DFT results

crystal	symmetry	method	volume [Å³/atom]
MoTeSe	R3m	PBE+D3(BJ)	21.8